Simulation summary

| Compound | Space group | Functional | Result |
|---|---|---|---|
| RuCoLa2O8 | P-1, triclinic | r2SCAN+U | CBM effective mass 1.40 m_e |
| WTa3 | Cmcm, orthorhombic | r²SCAN | C11 325 GPa; C12 167 GPa; C13 186 GPa; C22 327 GPa; C23 181 GPa; C33 329 GPa |
| CaB2TeO6 | R-3, rhombohedral | r2SCAN + spin-orbit coupling | spin-orbit-induced spin splitting in the valence band 0.00 meV; k-linear spin-splitting coefficient of the valence band 0.00 eV Å; spin-splitting energy ΔE (CB) 0.00 meV; spin-splitting coefficient α_CB 0.00 eV Å |
| BaSrMgSbAs | Cmc21 | r2SCAN+rVV10 | atomic volume 33.2 Å^3/atom |
| C24H34Cl4N2O4Ti | P-1 | r2SCAN+rVV10 | magnitude of e²qQ/h at the Ti site 43.0 MHz; position of the highest-frequency peak in the titanium NQR spectrum 9.17 MHz |
| C18H15N3O4 | P-1 | r2SCAN+rVV10 | calculated E_g^dir 2.73 eV |
| Ag2Mg2Y | P-3m1, trigonal | r²SCAN | mean Bader charge on yttrium atoms 1.61 e; mean Bader charge on magnesium atoms 1.37 e; mean Bader charge on silver atoms -2.18 e |
| TlNa3Rb2I6 | C2/m, monoclinic | r2SCAN+rVV10 | mean atoms-in-molecules (AIM) basin volume for Rb 29.4 Å3; mean atoms-in-molecules (AIM) basin volume for Na 10.6 Å3; mean atoms-in-molecules (AIM) basin volume for Tl 34.8 Å3; mean atoms-in-molecules (AIM) basin volume for I 57.2 Å3 |
| YMg4Rh | Pmma | r²SCAN | L* 82; CIELAB red-green coordinate a* 1; b* (CIELAB color) 5; C* 6 |
| CrPO5H | P-1, triclinic | r2SCAN+U | enthalpy of formation -2.04 eV atom⁻¹ |
| Sc2La2Ge2H | I4/mmm, tetragonal | r²SCAN | enthalpy of formation -0.85 eV atom⁻¹ |
| InBiS | Pnma, orthorhombic | r2SCAN+rVV10 shifted to the HSE06 gap | static index of refraction (electronic only) 3.41; ion-clamped dielectric constant 11.6; index of refraction at 589 nm 4.06; long-wavelength refractive-index anisotropy 0.065; Δn(589 nm) 0.343; direct absorption onset at α = 1 μm⁻¹ 1.34 eV |
| AlZr4C3 | P6_3/mmc, hexagonal | r²SCAN | real part of the dielectric function at 633 nm 4.7; ε_2 at 633 nm 20 |
| ZnIr2La3 | Pnma, orthorhombic | r²SCAN | lanthanum 5d occupation number per atom 2.2; La 5d-band center vs. E_F (occupied states) -2.27 eV; lanthanum 4f occupation number per atom 0.2; La 4f-band center vs. E_F (occupied states) -1.96 eV; iridium 5d occupation number per atom 8.1; Ir 5d-band center vs. E_F (occupied states) -2.46 eV |
| Ca3Y2Mg4 | P-3m1 | r²SCAN | bare plasma frequency ω_pl 2.95 eV; Fermi velocity v_F (rms) 3.36 ×10⁵ m/s; ρ_0λ product 20.5 ×10⁻¹⁶ Ω m²; minimum plasma frequency 2.83 eV; largest intraband plasma frequency 3.00 eV; product of resistivity and electron mean free path along the most favourable axis 20.0 ×10⁻¹⁶ Ω m² |
| farringtonite-type MgCo2P2O8 | - | r2SCAN+U | mean atoms-in-molecules (AIM) basin volume for Mg 4.8 Å3; mean atoms-in-molecules (AIM) basin volume for Co 11.1 Å3; mean atoms-in-molecules (AIM) basin volume for P 2.8 Å3; mean atoms-in-molecules (AIM) basin volume for O 15.6 Å3 |